Calculated properties

Within DFT (PBEsol), Sb<sub>2</sub>SiZn (I-42d, No. 122) is found to have a hole effective mass m<sub>h</sub>* harmonically averaged over directions of 0.088 m_0, a G<sub>Hill</sub> of 32.12 GPa, an E<sub>Hill</sub> of 81.06 GPa, an elastic stiffness coefficient c<sub>11</sub> of 86.61 GPa, an elastic stiffness coefficient c<sub>12</sub> of 41.35 GPa and an elastic stiffness coefficient c<sub>13</sub> of 42.26 GPa.
Within PET-MAD-S 1.6 (machine-learned potential), AgCu2AsTe4 (I-42m) is found to have a frequency of the lowest Γ-point optical mode (negative values denote imaginary frequencies) of 40.07 1/cm, a Tr(κ<sub>L</sub>)/3 at 300 K of 3.106 W/m·K, a lattice thermal conductivity perpendicular to the c axis at 300 K of 3.382 W/m·K, a lattice contribution to the c-axis thermal conductivity at 300 K of 2.554 W/m·K and an isotopically pure lattice thermal conductivity κ<sub>pure</sub> at 300 K, averaged over x, y and z of 3.131 W/m·K.
Within r2SCAN+rVV10, Ge<sub>3</sub>S<sub>4</sub>Se<sub>2</sub> (C2/m, No. 12) (remark: doubtful: it includes the strain energy of another functional's geometry) is found to have an E<sub>f</sub> of -0.28 eV atom⁻¹.
Within hybrid DFT (HSE06), Bi<sub>2</sub>O<sub>2</sub>Te (I4/mmm, No. 139) ((110) plane strained biaxially by -0.8%) is found to have a computed smallest direct gap of 1.690 eV, an elastic strain energy of 1.312 meV/atom and a mean biaxial stress (tension positive) of -1.337 GPa.